DFT (r2SCAN) predicts that O4PtTi (space group I41md, no. 109) has a gap slope with pressure of 5.3 meV/GPa, a computed gap slope with log volume of -1.30 eV, a computed least direct gap slope with log volume of -1.31 eV and a hydrostatic bulk modulus of 244 GPa.
r²SCAN+rVV10 predicts that VOF3 (space group Pc) has a gap slope with pressure of -77.8 meV/GPa, a computed gap slope with log volume of 1.67 eV, a computed least direct gap slope with log volume of 1.85 eV and a hydrostatic bulk modulus of 21.4 GPa.
DFT (r2SCAN) gives CrGaSe3 (space group Pnma, no. 62) a gap slope with pressure of 7.0 meV/GPa, a computed gap slope with log volume of -0.24 eV, a computed least direct gap slope with log volume of -0.22 eV, a log moment slope with log volume of 0.33 and a hydrostatic bulk modulus of 34.7 GPa.
DFT (r2SCAN) gives K6InF12 (space group R-3) a gap slope with pressure of 1.5 meV/GPa, a computed gap slope with log volume of -0.04 eV, a computed least direct gap slope with log volume of 0.00 eV, a log moment slope with log volume of 0.02 and a hydrostatic bulk modulus of 28.1 GPa.
DFT (r2SCAN) predicts that Ag5Au3S4 (space group P1, no. 1) has a gap slope with pressure of -30.2 meV/GPa, a computed gap slope with log volume of 1.35 eV, a computed least direct gap slope with log volume of -0.82 eV and a hydrostatic bulk modulus of 44.7 GPa.
DFT (r2SCAN) predicts that BiF6Mg (space group P-31c, no. 163) has a gap slope with pressure of -7.2 meV/GPa, a computed gap slope with log volume of 0.23 eV, a computed least direct gap slope with log volume of 0.03 eV, a log moment slope with log volume of 0.18 and a hydrostatic bulk modulus of 32.1 GPa.
r²SCAN+rVV10 gives Ba3P4Si2 (space group C2/c, no. 15) a gap slope with pressure of -39.4 meV/GPa, a computed gap slope with log volume of 1.85 eV, a computed least direct gap slope with log volume of 1.65 eV and a hydrostatic bulk modulus of 47.1 GPa.
r²SCAN+rVV10 predicts that KGdTe2 (space group R-3m) has a gap slope with pressure of -76.3 meV/GPa, a computed gap slope with log volume of 2.39 eV, a computed least direct gap slope with log volume of 2.39 eV, a log moment slope with log volume of 0.01 and a hydrostatic bulk modulus of 31.3 GPa.
r²SCAN+U gives Co2O12S3 (space group R-3c, no. 167) a gap slope with pressure of 54.7 meV/GPa, a computed gap slope with log volume of -2.82 eV, a computed least direct gap slope with log volume of -2.72 eV, a log moment slope with log volume of -0.03 and a hydrostatic bulk modulus of 51.6 GPa.
DFT (r2SCAN) gives HfNi4Sb4Ti2 (space group I-42m, no. 121) a gap slope with pressure of 5.0 meV/GPa, a computed gap slope with log volume of -0.62 eV, a computed least direct gap slope with log volume of -0.58 eV and a hydrostatic bulk modulus of 124 GPa.
r²SCAN+rVV10 gives C13H12O3 (space group P21, no. 4) a gap slope with pressure of -100 meV/GPa, a computed gap slope with log volume of 1.15 eV, a computed least direct gap slope with log volume of 0.87 eV and a hydrostatic bulk modulus of 11.4 GPa.
r²SCAN+U gives B2MnO6Ti (space group R-3, no. 148) a gap slope with pressure of -33.2 meV/GPa, a computed gap slope with log volume of 4.92 eV, a computed least direct gap slope with log volume of 4.71 eV, a log moment slope with log volume of 0.09 and a hydrostatic bulk modulus of 148 GPa.
DFT (r2SCAN) gives LiSb3O8 (space group P21/c) a gap slope with pressure of 49.0 meV/GPa, a computed gap slope with log volume of -7.40 eV, a computed least direct gap slope with log volume of -7.40 eV and a hydrostatic bulk modulus of 151 GPa.
DFT (r2SCAN) predicts that LaIrO3 (space group Pnma) has a gap slope with pressure of 10.4 meV/GPa, a computed gap slope with log volume of -2.08 eV, a computed least direct gap slope with log volume of -2.08 eV and a hydrostatic bulk modulus of 200 GPa.
DFT (r2SCAN) gives Ag3Ca2O6Ta (space group C2/m, no. 12) a gap slope with pressure of 11.3 meV/GPa, a computed gap slope with log volume of -1.11 eV, a computed least direct gap slope with log volume of -0.82 eV and a hydrostatic bulk modulus of 98.3 GPa.
DFT (r2SCAN) gives LiO2Tl (space group I41/amd, no. 141) a gap slope with pressure of 9.7 meV/GPa, a computed gap slope with log volume of -0.81 eV, a computed least direct gap slope with log volume of -1.81 eV and a hydrostatic bulk modulus of 83.3 GPa.